1T-NiTe2 (P-3m1): theory against experiment

Formation energy
- calculated, LDA: -0.271 eV/atom
- calculated, r2SCAN+rVV10: -0.245 eV/atom
- calculated, RPBE: -0.171 eV/atom
- calculated, GGA-PBEsol: -0.267 eV/atom
- calculated, vdW-DF-cx: -0.248 eV/atom
- calculated, r²SCAN: -0.225 eV/atom
- calculated, GGA-PBE: -0.218 eV/atom
- calculated, revPBE: -0.196 eV/atom
- calculated, B3LYP: -0.174 eV/atom
- calculated, MACE-MPA-0 (machine-learned potential): -0.262 eV/atom
- calculated, r2SCAN+D4: -0.245 eV/atom
- calculated, PBE0: -0.279 eV/atom
- calculated, BEEF-vdW: -0.186 eV/atom
- calculated, revTPSS: -0.228 eV/atom
- lab: -21 kcal/mol, or -0.304 eV/atom (formation enthalpy, 298 K)

Lattice constant a
- calculated, r2SCAN0: 3.89 Å
- calculated, vdW-DF3-opt2: 3.864 Å
- calculated, AM05: 3.831 Å
- calculated, r²SCAN: 3.861 Å
- calculated, HSEsol: 3.821 Å
- calculated, PBE0: 3.864 Å
- calculated, GGA-PBE: 3.889 Å
- calculated, optB88-vdW: 3.896 Å
- calculated, LDA: 3.799 Å
- calculated, BLYP: 3.962 Å
- calculated, GGA-PBEsol: 3.828 Å
- calculated, rev-vdW-DF2: 3.864 Å
- calculated, LAK: 3.912 Å
- calculated, revTPSS: 3.826 Å
- lab: 3.861 Å (CdI2 type)
- lab: 3.843 Å (CdI2 type, X-ray powder diffraction)
- lab: 3.86 Å (C6)

Density
- calculated, r2SCAN+rVV10: 7.68 g/cm³
- calculated, vdW-DF-cx: 7.87 g/cm³
- calculated, rev-vdW-DF2: 7.676 g/cm³
- calculated, r²SCAN: 7.43 g/cm³
- calculated, optB86b-vdW: 7.68 g/cm³
- calculated, GGA-PBE: 7.473 g/cm³
- calculated, PBE+D3(BJ): 7.984 g/cm³
- calculated, r2SCAN+D4: 7.67 g/cm³
- calculated, GGA-PBEsol: 7.979 g/cm³
- lab: 7.65 g/cm³ (CdI2 type, powder, pycnometric density, pycnometry)